Calculated properties

compound; symmetry; case; theory; total energy per atom referenced to zero strain [meV/atom]; tension-positive uniaxial stress [GPa]
ordered ZnS0.5Se0.5; P3m1; -2.25% strain applied along the [0001] axis; GGA-PBEsol; 3.922; -2.604